Simulation summary

formula	case	method	remark	result
SiH(ads) on Mo(110)	in-plane cell area 1.12 nm²	RPBE//rev-vdW-DF2	the surface itself rearranges	mean energy of formation per adsorbate from SiH4(g) and H2(g) at 15.2 per nm² -0.51 eV
cyclopentadienyl on the Rh(211) surface	in-plane cell area 1.78 nm²	RPBE//rev-vdW-DF2	not checked against measurements	mean energy of formation per adsorbate from CH4(g) and H2(g) at 3.9 per nm² 6.42 eV; mean energy of formation per adsorbate from CH4(g) and H2(g) at 4.5 per nm² 6.76 eV